crystal & case & functional & remark & log10 of the diffusivity's Arrhenius prefactor in cm²/s (charge +1, 100 to 400 °C) \\
\hline
hydrogen interstitial in melt-quenched amorphous InGaZnO$_{4}$ (3 K/ps) & independent structural model 1 with 168 atoms & HSE06 + transition-state theory with r²SCAN prefactors & a learned potential made the glass; the activation energy is too high, to judge by measurements; corrected for the glass's own relaxation & -0.5 \\